## AgBi4GaSn2 [Cm]
r²SCAN+rVV10 results
crystal density: 8.40 g cm⁻³
formation energy with respect to competing phases: 28 meV/atom
cohesive energy: 2.89 eV atom⁻¹
density of states at the Fermi level: 0.14 per eV per atom

## In7Si [Pm]
DFT-r2SCAN results
crystal density: 6.57 g cm⁻³
cohesive energy: 2.68 eV atom⁻¹
density of states at the Fermi level: 0.34 per eV per atom

## PdCuC [P63/mmc]
DFT-r2SCAN results
crystal density: 8.08 g cm⁻³
formation energy with respect to competing phases: 260 meV/atom
cohesive energy: 5.03 eV atom⁻¹
density of states at the Fermi level: 0.28 per eV per atom

## BeMgS3Zn [Pmn2_1]
r²SCAN+rVV10 results
crystal density: 3.13 g cm⁻³
formation energy with respect to competing phases: 57 meV/atom
cohesive energy: 4.02 eV atom⁻¹